LDA gives NiCoZr4 (space group No. 97) (remark: doubtful: it includes the strain energy of another functional's geometry) an energy of mixing ΔE_mix (reference states: Zr2Co and Zr2Ni, both in space group I4/mcm) of -1.496 meV/atom.